compound; space group; theory; result
Y2V4Zn3N3; C2/c; DFT-r2SCAN; DOS at E_F 0.37 per eV per atom
Ca1 O9 Ru2 Sr3; P21/c; DFT-r2SCAN; formation energy from the elements -2.36 eV atom⁻¹
Cs2TlAs; Amm2; r2SCAN+rVV10; formation energy from the elements -0.43 eV atom⁻¹
C15H19NO; P-1; DFT-r2SCAN; r²SCAN energy gap without spin-orbit interaction 2.62 eV
Al1 Pd1 Ti1 Zn1; F-43m; DFT-r2SCAN; "Ti 3d contribution to N(E_F) in states per eV per Ti atom 1.08; Pd 4d contribution to N(E_F) in states per eV per Pd atom 0.23; Zn 3d contribution to N(E_F) in states per eV per Zn atom 0.009; Al 3p contribution to N(E_F) in states per eV per Al atom 0.20"
Hf1 K3 La3 Te8; R-3m; r2SCAN+rVV10; "average Bader volume of K 22.8 Å³; average Bader volume of La 23.8 Å³; average Bader volume of Hf 15.6 Å³; average Bader volume of Te 51.7 Å³"
Ti1 V5; Cmmm; DFT-r2SCAN; "average partial charge on titanium by Bader partitioning 0.79 e; average partial charge on vanadium by Bader partitioning -0.16 e"
Fe1 Pd1 Rh1; I4mm; DFT-r2SCAN; "Fe 3d contribution to N(E_F) in states per eV per Fe atom 0.45; Rh 4d contribution to N(E_F) in states per eV per Rh atom 0.63; Pd 4d contribution to N(E_F) in states per eV per Pd atom 0.30"